Computed values

When Cd3Zn4Te7 (R3m) is calculated with r2SCAN meta-GGA, the calculated largest energy gap near the Fermi level is 1.264 eV and the calculated occupied-unoccupied gap is 1.264 eV.